| Formula | Space group | Case | Method | Remark | Result |
|---|---|---|---|---|---|
| V2MoO7 | P-1 | - | r²SCAN+U+rVV10 | the magnetic order is undecided | maximum local moment m_max 0.94 μ_B; μ_0M 0.22 T; min(E_non-FM) − E_FM 0.0 meV per magnetic atom |
| Co6Ni6H5 | P-3m1 | - | r2SCAN | the magnetic order is undecided | maximum local moment m_max 1.97 μ_B; μ_0M 1.01 T; magnitude of the spin polarisation P at the Fermi energy 36 %; min(E_non-FM) − E_FM 0.0 meV per magnetic atom |
| tetragonal In2BiAs | I-42d | - | r²SCAN+rVV10 | - | volume 32.6 Å3/atom |
| LuCo4Ge2 | P42/mnm | - | r2SCAN | - | maximum local moment m_max 1.65 μ_B; μ_0M 0.73 T; magnitude of the spin polarisation P at the Fermi energy 40 %; min(E_non-FM) − E_FM 59 meV per magnetic atom |
| monoclinic CaFeIn3O4 | Cm | - | r2SCAN | - | maximum local moment m_max 2.91 μ_B; magnitude of the spin polarisation P at the Fermi energy 21 % |
| orthorhombic YTi3N5 | Pbam | - | r2SCAN | - | volume 11.1 Å3/atom |
| T′-La2CuO4 | - | - | r²SCAN+U | - | spin-spiral stabilization energy relative to the most stable collinear configuration 0.0 meV per magnetic atom; proportion of the spin-twist energy penalty cancelled by competing interactions 100 %; deviation from collinearity of the nearest mutually rotated spins in the spin spiral 0.00 degrees; spin-spiral rotation angle per unit length 0 ° per nm |
| SrTmCuFeO5 | P4mm | - | r²SCAN+U | - | E_form -2.52 eV atom⁻¹ |
| hexagonal NaBaP | P6_3/mmc | - | the relaxation of a second structure type (r²SCAN) | - | DFT bandgap difference (half-Heusler minus original structure) 0.52 eV; [V(half-Heusler) − V(initial)]/V(initial) 15.0 % |
| monoclinic CuSbSe2 | Pm | - | r²SCAN+rVV10 | - | computed min. direct gap 0.36 eV |
| HgNiO2 | R-3m | start: HSE06 | G₀W₀@HSE06 | - | QP energy gap E_g from HSE06-based G0W0 2.20 eV; minimum direct quasiparticle gap within a single spin channel (G_0W_0, HSE06 starting point) 2.48 eV; exchange splitting of the conduction band minimum from G0W0 on top of HSE06 0.00 eV; VBM exchange splitting ΔE_ex (G₀W₀/HSE06) 0.00 eV |
| hexagonal Mn4CN | P-6m2 | double counting: fixed, bands: pbesol, kelvin: 600 | PBEsol+DMFT at 600 K with a fixed double counting, paramagnetic | - | paramagnetic DMFT band gap 0.0 eV; largest long-lived local moment along one axis in paramagnetic DMFT 2.90 μ_B; maximum instantaneous local moment along a single axis (DMFT) 3.32 μ_B |